First-principles data

| compound | space group | system | functional | remark | result |
|---|---|---|---|---|---|
| tetragonal AlPt2CaGe | P4/nmm | Pb_Al center, 10% Pb-doped | r2SCAN+SOC | - | DOS near EF (about ±0.4 eV) 0.502 states/eV per atom |
| tetragonal Al8NiY2 | P4/mmm | neutral v_Y center, 33-atom supercell, referenced to the pure elements | r²SCAN | - | formation energy 2.7 eV |
| As2O3 | - | Ge_As center (site 2 of 2) in a sheet, 1-in-8 replacement | HISS | doubtful | IP 7.0 eV |
| NbIr | - | (001) film, about 10 Å thick, with Ta for the outermost Nb | r²SCAN | - | work function Φ 4.3 eV |
| Pt2Ni3Al5 | P4/mmm | (101) surface, 5.8 Å film | HSE | doubtful: it includes the strain energy of another functional's geometry | surface formation energy 2.1 J/m^2 |
| monoclinic Sn5In4 | C2/m | - | r²SCAN | - | E_f 0.1 eV atom⁻¹ |
| KBiSeTe | R3m | (11-20) surface, 6.6 Å film | r²SCAN | - | IP 4.5 eV |
| tetragonal Ag2NaCl3 | I4/mmm | - | HSE | - | mean atomic volume 22 Å³/atom |